We ran DD-r²SCAN + one-dimensional multiphonon theory with HSE06 coupling on the Si_Hf–V_O complex in m-hafnium oxide (on the O site with 3 Hf neighbours at a mean 2.08 Å, net spin 1 μB at charge -1 and 0 μB at charge -2) (remark: such values missed their lab check badly, and real capture can be far faster) and found that its electron capture cross section by direct multiphonon emission at 300 K for the defect in charge state -1 is 4.2e-17 cm².

We ran DD-r²SCAN + one-dimensional multiphonon theory with HSE06 coupling on the Mg_Si–V_O complex in low quartz (silica) (net spin 0 μB at charge +2 and 1 μB at charge +1, in a metastable form at charge +1) (remark: it has rearranged away from the named sites; a lower electronic state was found; an unsure charge correction; one vibration describes it poorly; from an extrapolated curve; other routes probably dominate; such values missed their lab check badly, and real capture can be far faster) and found that its electron capture cross section by direct multiphonon emission at 300 K for the defect in charge state +2 is 2.8e-16 cm².

When a substitutional vanadium impurity at the Si site paired with a C vacancy in 4H-silicon carbide (on the hexagonal site of C and the quasi-cubic site of Si, net spin 1 μB at charge +2 and 2 μB at charge +1, in a metastable form at charge +1) is calculated with HSE06 + one-dimensional multiphonon theory (remark: such values missed their lab check badly, and real capture can be far faster), the σp (direct multiphonon, 300 K, q = +1) is 8.9e-18 cm², the σp (direct multiphonon, 150 K, q = +1) is 1.6e-18 cm², the σp (direct multiphonon, 450 K, q = +1) is 1.9e-17 cm², the Cp (300 K, direct multiphonon capture, defect charge q = +1 before capture) is 8.2e-11 cm³/s and the thermal activation energy of σp near 300 K, hole capture by the defect in charge state +1 is 0.05 eV.

We ran r²SCAN + one-dimensional multiphonon theory with HSE06 coupling on the Li_Ga–Zn_Ga complex in gallium nitride (net spin 1 μB at charge 0 and 2 μB at charge -1, in a metastable form at charge -1) (remark: the spin is unsure; other routes probably dominate; such values missed their lab check badly, and real capture can be far faster) and found that its σp (direct multiphonon, 300 K, q = -1) is 5.3e-20 cm².

When the Au_Si–Li_i complex in silicon (net spin 3 μB at charge +1 and 2 μB at charge 0) is calculated with HISS + one-dimensional multiphonon theory with HSE06 coupling (remark: the spin is unsure; from an extrapolated curve; such values missed their lab check badly, and real capture can be far faster), the σp (direct multiphonon, 300 K, q = 0) is 2.3e-16 cm².

We ran DD-r²SCAN + one-dimensional multiphonon theory with HSE06 coupling on the point defect Tc_Sn in tetragonal rutile tin dioxide (net spin 2 μB at charge +1 and 3 μB at charge 0) (remark: from an extrapolated curve; depends on where the coupling is taken; such values missed their lab check badly, and real capture can be far faster) and found that its σp (direct multiphonon, 300 K, q = 0) is 9.6e-21 cm².

We ran HSE06 + one-dimensional multiphonon theory on Mg on Hf's site next to interstitial H in HfZrO4 [Pc] (net spin 1 μB at charge 0 and 0 μB at charge -1, in a metastable form at charge 0) (remark: one charge is never the lowest (negative U); the host also self-traps holes; from an extrapolated curve; near or past the s-wave limit, so it only shows fast capture; such values missed their lab check badly, and real capture can be far faster) and found that its σp (direct multiphonon, 300 K, q = -1) is 2.8e-14 cm², its σp (direct multiphonon, 150 K, q = -1) is 1.7e-14 cm², its σp (direct multiphonon, 450 K, q = -1) is 3.4e-14 cm², its Cp (300 K, direct multiphonon capture, defect charge q = -1 before capture) is 2e-07 cm³/s and its thermal activation energy of σp near 300 K, hole capture by the defect in charge state -1 is 0.02 eV.

When the point defect Be_Ga in monoclinic gallium oxide (on the Ga site with 4 O neighbours at a mean 1.84 Å, net spin 1 μB at charge 0 and 0 μB at charge -1) is calculated with DD-r²SCAN + one-dimensional multiphonon theory with HSE06 coupling (remark: the carrier changes its orbital on the way; such values missed their lab check badly, and real capture can be far faster), the electron capture cross section by direct multiphonon emission at 300 K for the defect in charge state 0 is 1.4e-22 cm².

When the point defect Ag_In in bixbyite indium oxide (on the In site with 6 O neighbours at a mean 2.18 Å, net spin 0 μB at charge +2 and 1 μB at charge +1) is calculated with HISS + one-dimensional multiphonon theory with HSE06 coupling (remark: a lower electronic state was found; the host also self-traps holes; the repulsion is overstated; such values missed their lab check badly, and real capture can be far faster), the σp (direct multiphonon, 300 K, q = +1) is 1.5e-21 cm².

When the point defect Sb_Ga in gallium phosphide (net spin 0 μB at charge +2 and 1 μB at charge +1) is calculated with r²SCAN + one-dimensional multiphonon theory with HSE06 coupling (remark: other routes probably dominate; such values missed their lab check badly, and real capture can be far faster), the σp (direct multiphonon, 300 K, q = +1) is 7.4e-20 cm².

When the Ge_Al–V_O complex in α-alumina [R-3c] (net spin 0 μB at charge -1 and 1 μB at charge -2) is calculated with r²SCAN + one-dimensional multiphonon theory with HSE06 coupling (remark: a lower electronic state was found; the carrier changes its orbital on the way; one vibration describes it poorly; such values missed their lab check badly, and real capture can be far faster), the electron capture cross section by direct multiphonon emission at 300 K for the defect in charge state -1 is 1.3e-18 cm².